## GaNiCr4C2 in #187, ε = +1.5% along [11-20], all other strain components zero
PET-OMat-S (machine-learned potential) results
strain energy per atom: 2.419 meV/atom
longitudinal stress in uniaxial tension (+) or compression (−): 4.692 GPa

## ordered Mg0.125Zn0.875O in #8, -1.6% equibiaxial strain in (100)
rigid-ion Morse (force field) results
strain energy per atom: 3.427 meV/atom
average in-plane stress (tensile positive): -2.927 GPa

## Na2SrSe2 in P-3m1, -1% biaxial strain in the (11-20) plane
r²SCAN results
strain energy per atom: 1.202 meV/atom
average in-plane stress (tensile positive): -0.670 GPa

## Rh5HfY4 in #123, +0.5% axial strain in the [001] direction
PET-OMat-S (machine-learned potential) results
strain energy per atom: 0.127 meV/atom
longitudinal stress in uniaxial tension (+) or compression (−): 0.417 GPa

## fct PtCo, +3% equibiaxial strain in (001)
MACE-MPA-0 (machine-learned potential) results
strain energy per atom: 20.02 meV/atom
average in-plane stress (tensile positive): 7.483 GPa

## WLaSr2O6 in #12, +0.5% equibiaxial strain in (001)
CHGNet 0.3.0 (machine-learned potential) results
strain energy per atom: 0.228 meV/atom
average in-plane stress (tensile positive): 0.454 GPa

## W in Im-3m, -0.75% uniaxial strain along [111]
GFN1-xTB (tight binding) results
strain energy per atom: 1.201 meV/atom
longitudinal stress in uniaxial tension (+) or compression (−): -3.242 GPa

## carborundum in #115, -1% equibiaxial strain in (001)
MEAM (force field) results
strain energy per atom: 3.703 meV/atom
average in-plane stress (tensile positive): -5.863 GPa

## orthorhombic tridymite (silicon dioxide) in #20, -2% axial strain in the [100] direction
WC results
strain energy per atom: 0.825 meV/atom
longitudinal stress in uniaxial tension (+) or compression (−): -0.953 GPa

## CdUO4 in #65, +2.4% axial strain in the [001] direction
PET-MAD-S 1.6 (machine-learned potential) results
strain energy per atom: 6.217 meV/atom
longitudinal stress in uniaxial tension (+) or compression (−): 5.758 GPa

## Ruddlesden-Popper distrontium titanate in #139, +4.5% shear deformation between [110] and [001]
r²SCAN results
strain energy per atom: 6.290 meV/atom
shear stress τ: 3.281 GPa

## C6H6BFO2 in #14, +2% biaxial (010) strain at constant perpendicular cell length
r2SCAN+D3(BJ) results
strain energy per atom: 0.802 meV/atom
average in-plane stress (tensile positive): 0.636 GPa

## Ga5PAs4 in Imm2, -1.5% biaxial strain in the (001) plane
PBEsol results
strain energy per atom: 4.056 meV/atom
average in-plane stress (tensile positive): -1.897 GPa

## Y2NiAl4Ge2 in I4/mmm, -2.4% biaxial strain in the (110) plane
PET-OMat-S (machine-learned potential) results
strain energy per atom: 14.30 meV/atom
average in-plane stress (tensile positive): -5.367 GPa

## Sc4S3 in #65, +3.38% shear deformation between [010] and [100]
PET-MAD-S 1.6 (machine-learned potential) results
strain energy per atom: 3.477 meV/atom
shear stress τ: 1.704 GPa

## GaS in R-3m, +2.4% uniaxial strain along [11-20], other dimensions held
LDA results
strain energy per atom: 3.946 meV/atom
longitudinal stress in uniaxial tension (+) or compression (−): 2.581 GPa
hole effective mass (harmonic mean over directions): 0.333 m₀